DFT results

Zr4Zn2In5 in P2/m, neutral Zr monovacancy (V_Zr) (13-fold site), supercell size: 33 atoms | r²SCAN | mean outward shift of the defect site's first shell of neighbours: -0.031 Å | largest shift of a host atom: 0.108 Å
Ti2ZnAl in P4/mmm, neutral antisite Ti on the Zn sublattice (Ti_Zn), supercell size: 32 atoms | r²SCAN | mean outward shift of the defect site's first shell of neighbours: 0.007 Å | largest shift of a host atom: 0.025 Å
Sc2HfPd9 in P4/mmm, neutral Pd vacancy (site 1 of 4), 24-atom cell | r²SCAN | mean outward shift of the defect site's first shell of neighbours: -0.038 Å | largest shift of a host atom: 0.060 Å
HfFeCo4 in F-43m, neutral antisite Fe on the Hf sublattice (Fe_Hf), supercell size: 24 atoms | r²SCAN | mean outward shift of the defect site's first shell of neighbours: -0.061 Å | largest shift of a host atom: 0.127 Å
SrPbCdO2Cl2 in Cm, neutral Sr monovacancy (V_Sr), supercell size: 28 atoms | r²SCAN | mean outward shift of the defect site's first shell of neighbours: 0.217 Å | largest shift of a host atom: 0.260 Å
V2W in Fd-3m, neutral V vacancy, 24-atom cell | r²SCAN | mean outward shift of the defect site's first shell of neighbours: -0.194 Å | largest shift of a host atom: 0.224 Å
Ba3Sn2BiO9 in P-3m1, neutral Ba vacancy (site 2 of 2), 30-atom cell | r²SCAN | mean outward shift of the defect site's first shell of neighbours: 0.069 Å | largest shift of a host atom: 0.154 Å
MgRuNiGa in F-43m, neutral Mg-on-Ga antisite, 32-atom cell | r²SCAN | mean outward shift of the defect site's first shell of neighbours: 0.057 Å | largest shift of a host atom: 0.062 Å
BaCaSbBr in R-3m, neutral Ca monovacancy (V_Ca), supercell size: 32 atoms | r²SCAN | mean outward shift of the defect site's first shell of neighbours: 0.134 Å | largest shift of a host atom: 0.176 Å
KHBr2 in P63/mmc, neutral H monovacancy (V_H), supercell size: 32 atoms | HSE | mean outward shift of the defect site's first shell of neighbours: -0.277 Å | largest shift of a host atom: 0.277 Å
RhIn6 in P4/mmm, neutral In vacancy (site 1 of 3), 28-atom cell | r²SCAN | mean outward shift of the defect site's first shell of neighbours: -0.072 Å | largest shift of a host atom: 0.125 Å
In4Ga4SSe7 in Cm, neutral antisite S on the In sublattice (S_In) (site 3 of 4), supercell size: 48 atoms | r²SCAN+D3(BJ) | mean outward shift of the defect site's first shell of neighbours: -0.043 Å | largest shift of a host atom: 0.682 Å
MgCd2HgTe4 in Amm2, neutral Te monovacancy (V_Te) (next to 2 Cd and 2 Mg), supercell size: 32 atoms | r²SCAN | mean outward shift of the defect site's first shell of neighbours: -0.201 Å | largest shift of a host atom: 0.895 Å
In6GaAlN8 in Cm, neutral In monovacancy (V_In) (site 4 of 6), supercell size: 32 atoms | r²SCAN | mean outward shift of the defect site's first shell of neighbours: 0.217 Å | largest shift of a host atom: 0.302 Å
FeRhNi6 in P4/mmm, neutral Fe monovacancy (V_Fe), supercell size: 32 atoms | r²SCAN | mean outward shift of the defect site's first shell of neighbours: -0.022 Å | largest shift of a host atom: 0.026 Å
KNaSmNbO5 in P4/nmm, neutral Na monovacancy (V_Na), supercell size: 36 atoms | GGA-PBEsol | mean outward shift of the defect site's first shell of neighbours: 0.052 Å | largest shift of a host atom: 0.253 Å